Task: estimate the PBEsol result for ScTi2O4 in Cmmm.
Answer: energy of formation -2.96 eV per atom